[constrained RPA (on r2SCAN's bands without spin)] magnesium indium ruthenium oxide Mg₂InRuO₆ [R3, No. 146], bands: r2scan: partially screened Coulomb interaction U of the frontier d bands (cRPA) = 2.7 eV, cRPA Hund's coupling J for the frontier d bands = 0.25 eV, cRPA U/W ratio of the frontier d bands = 3.20, energy needed to transfer an electron from one ion to another, normalized by its orbitals' broadening from hopping = 3.86
[constrained RPA (on r2SCAN's bands without spin)] Ru2O5 [C2/c], bands: r2scan: partially screened Coulomb interaction U of the frontier d bands (cRPA) = 2.0 eV, cRPA Hund's coupling J for the frontier d bands = 0.23 eV, cRPA U/W ratio of the frontier d bands = 0.61, energy needed to transfer an electron from one ion to another, normalized by its orbitals' broadening from hopping = 0.67